[MS-B86bl] MoTa₅Hf₂C₆ (space group P1), neutral antisite molybdenum on the hafnium sublattice (site 2 of 2), 28 atoms/cell: N(E) within ~0.4 eV of E_F = 0.344 states/eV per atom
[hybrid DFT (HSE06)] YTaN2O (space group Pmc21), neutral O vacancy, 40-atom cell, from the pure elements (remark: doubtful: it includes the strain energy of another functional's geometry): defect formation energy = 5.41 eV
[hybrid DFT (HSE06)] VLiSe₂ (space group R3m), (112̄0) facet, 10.1 Å thin film: theoretical energy band gap = 1.07 eV
[DFT (PBEsol)] V3W3Ge2 (space group R32): E_f = -0.25 eV atom⁻¹